Computed values

Within r2SCAN, Ru2O3 in R-3c is found to have an energy of formation of -0.9 eV/atom.
Within r2SCAN, SrRu2Te5 in Pca2_1 is found to have a net moment of 0.0 μB/atom.